Compound; Symmetry; Case; Method; Remark; Result
FrLiHgSe2; I-4m2, No. 119; -; HSE06; -; "cell parameter a 4.435 Å; c lattice constant 15.07 Å; ρ_calc 6.592 g/cc; average distance from each atom to its closest neighbor 2.925 Å"
Ir2PtNi; P4/mmm, No. 123; -; r2SCAN+rVV10; -; "electronic density of states near the Fermi level (within about 0.2 eV) 1.128 states/eV per atom; Fermi-surface average of vF 3.995 10⁵ m/s"
Ti4Mo5Al; P4/mmm; -; PET-OMat-S (machine-learned potential); -; "stiffness matrix element C44 14.23 GPa; Poisson's ratio (Voigt–Reuss–Hill average) 0.422; aggregate compressional wave velocity VP 5.216 km/s; isotropic aggregate VS 1.917 km/s; elastic Debye temperature θD 258.2 K"
Ni6Pd2Sn3Sb; Pmm2; +1% uniaxial strain along [001], other dimensions held; HSE06; -; calculated VBM–CBM gap 0.00 eV
Sr2LuInTe4; P2/m, No. 10; on the lattice of Sr2LaInTe4; PBEsol; -; bulk modulus 29 GPa
GaSbO4; P1, No. 1; -; SOGGA; -; effective mass of electrons 0.22 m_0
Co5Ni3Pt2; Amm2, No. 38; -; OFR2; -; "electronic density of states near the Fermi level (within about 0.2 eV) 0.998 states/eV per atom; DOS spin polarization near EF -68.39 %; largest on-site spin moment 1.827 μ_B"
Y2LaScS6; C2/m; -; HSE06; -; calculated lowest direct bandgap 2.043 eV
B4SbAsP2; Pm, No. 6; +3% shear strain between [010] and [001]; AM05; doubtful: the gap is so narrow that the bands may be inverted; directional harmonic mean hole mass ⟨1/mh*⟩⁻¹ 0.336 m_0
Zr2Pd2Sn; P4/mbm, No. 127; -; HSE06; -; calculated VBM–CBM gap 0.00 eV
CrCu5; Cmmm, No. 65; -; PBEsol; -; E_form 0.18 eV per atom
CsSrCaO6I; R3; -; LDA; doubtful: it includes the strain energy of another functional's geometry; E_form -2.07 eV per atom